{"compound": "O vacancy in the vicinity of the a-InGa3Zn2O8/a-Al2O3 interface", "system": "a-InGa3Zn2O8 side, 0.3 Å from interface 1, local coordination 1 Al + 1 Ga + 1 Zn", "method": "HISS", "remark": "one site in one model; one charge is only metastable; the glass itself may hold the carrier; includes a wider rearrangement of the stack; not converged with the cell's size; a lower structure may be missing; the same calculation in HSE06 missed its lab check", "E(+2/+1) − E_V, with E_V of amorphous InGa3Zn2O8 [eV]": 4.44}